Computed values

According to r²SCAN, a H–C defect pair (H_i–C_O) in bixbyite indium oxide (space group #206) (total magnetization (μB): 1 for q = +2, 0 for q = +1) (remark: it has rearranged away from the named sites; one charge is never the lowest (negative U); such values missed their lab check) has an energy released on relaxing charge state +2 from the equilibrium geometry of charge state +1 to its own of 0.89 eV, an electron–phonon coupling strength (Huang–Rhys factor) in charge state +2, from the geometry of charge state +1 of 27, an effective vibrational energy ħΩ of the charge +2 state along the +2/+1 configuration coordinate of 28 meV and an effective vibrational energy ħΩ of the charge +1 state along the +2/+1 configuration coordinate of 29 meV.